First-principles data

Task: estimate the r2SCAN result for monoclinic LiBe2AlF8 (space group C2/m, no. 12).
Answer: energy of formation -3.52 eV per atom

Task: estimate the r2SCAN result for rhombohedral Y2Fe12Co5 (space group R-3m, no. 166).
Answer: energy of formation -0.05 eV per atom